First-principles data

When TiN(001) surface (film thickness 12.6 Å) is calculated with GGA-PBEsol, the specific surface energy is 1.44 J m-2.
When a thin film exposing the (100) face of Ni2GeSi (t ≈ 9 Å, outermost Ge atoms replaced with Pd) is calculated with DFT-LDA, the average nearest-neighbour interatomic distance is 2.277 angstrom, the z_max − z_min of the atomic positions is 7.665 angstrom and the first-neighbor distance from a substitutional site to the film's host atoms is 2.441 angstrom.
When a 2D form of SnCuO2 is calculated with GGA-PBEsol (remark: doubtful), the density of states N(E) averaged over approximately EF ± 0.4 eV is 0.315 states/eV per atom.
When HfTi2(100) surface (space group C2/m) (film thickness 9.7 Å) is calculated with r2SCAN meta-GGA (remark: doubtful: it includes the strain energy of another functional's geometry), the specific surface energy is 1.83 J m-2.
We ran r2SCAN meta-GGA on Pb2SnSe3(100) surface (space group Immm) (film thickness 8.5 Å) and found that its ionization potential (IP) is 4.63 eV.
We ran GGA-PBEsol on SnSi2Ge3(100) surface (space group I-4m2) (H-passivated thin film, t = 4.0 Å) and found that its surface energy γ relative to the bulk crystal and gas-phase H2 is 0.288 J m-2.
When the (100) surface of Mn2RuGe (space group Ama2) (4.1 Å film) is calculated with GGA-PBEsol, the net spin moment is 1.42 Bohr magnetons per atom.
When antimony incorporated on the tungsten sublattice (Sb_W) (site 2 of 2) in NbW2MoSe8 (space group Pmm2) (1 in every 4 substituted) is calculated with PBE+D3(BJ), the density of states N(E) averaged over approximately EF ± 0.4 eV is 0.261 states/eV per atom.
When the (100) surface of Cd3SSeTe (space group Imm2) (8.9 Å film) is calculated with r2SCAN meta-GGA, the EA is 4.17 eV.
When NiAuSn2(11-20) surface (space group P-3m1) (film thickness 12.5 Å) is calculated with GGA-PBEsol, the calculated electronic band gap is 0.00 eV.
When a neutral O vacancy (next to 1 Ga and 3 Sc) in ScZnGaO4 (space group R3m) (28-atom cell, from the pure elements) is calculated with GGA-PBE (remark: doubtful: it includes the strain energy of another functional's geometry), the defect formation enthalpy ΔHf is 4.67 eV.
When IrWO5 (space group Amm2) is calculated with GGA-PBEsol, the a-axis lattice constant is 3.770 angstrom, the cell length b is 3.923 angstrom, the cell parameter along the c axis is 12.35 angstrom, the D_calc is 8.290 g cm⁻³, the average nearest-neighbour interatomic distance is 1.893 angstrom and the smallest interatomic separation is 1.795 angstrom.
When CaAg(100) surface (space group Cmcm) (film thickness 6.1 Å) is calculated with GGA-PBE, the E_vac − EF is 3.26 eV.
We ran revPBE on AgFeAs(001) surface (space group P4/nmm) (film thickness 6.1 Å) (remark: doubtful) and found that its density of states N(E) averaged over approximately EF ± 0.2 eV is 0.566 states/eV per atom.
We ran PBE+D4 on a neutral Na interstitial in Na6SbBi (space group P-6m2) (24-atom cell, from the pure elements) (remark: doubtful: it includes the strain energy of another functional's geometry) and found that its defect formation enthalpy ΔHf is 0.52 eV.
When neutral interstitial lithium (Li_i) in Li7SbO6 (space group R3) (28-atom cell, μi = μi(pure element)) is calculated with GGA-PBEsol, the defect formation enthalpy ΔHf is -0.20 eV.
When GeSi2(001) surface (space group C2/c) (H-passivated thin film, t = 6.5 Å) is calculated with HSE06@PBE, the calculated smallest direct gap is 1.892 eV.
When Bi2Sc2S3Te3 (space group Cm) is calculated with HSE06 hybrid DFT, the calculated electronic band gap is 1.22 eV.
When the (11-20) surface of GeSiCSn (space group R3m) (7.4 Å film) is calculated with WC (remark: doubtful: the gap is so narrow that the bands may be crossed or inverted), the calculated smallest direct gap is 0.232 eV.
We ran RPBE on AgAl(10-10) surface (space group R-3m) (film thickness 6.7 Å) and found that its calculated electronic band gap is 0.00 eV.
We ran GGA-PBEsol on KInS2(11-20) surface (space group R-3m) (film thickness 7.9 Å) and found that its calculated smallest direct gap is 2.416 eV.
Measurements on VO2 (P21/c) find a work function of 4.81 eV. We ran r2SCAN+rVV10 on rutile VO2(100) surface (film thickness 4.5 Å) and found that its E_vac − EF is 5.69 eV.
We ran GGA-PBE on MgZn3O4(010) surface (space group Amm2) (film thickness 4.0 Å) and found that its specific surface energy is 2.59 J m-2.
When a neutral silicon vacancy (V_Si) (10-fold site) in TiTaSi4 (space group F222) (36-atom cell, μi = μi(pure element)) is calculated with PET-OMAD-S (machine-learned potential), the defect formation enthalpy ΔHf is 2.25 eV.